Computed values

Within hybrid DFT (HSE06), Ag₃InHfTe₄ (P-43m) is found to have a computed electronic band gap of 2.07 eV.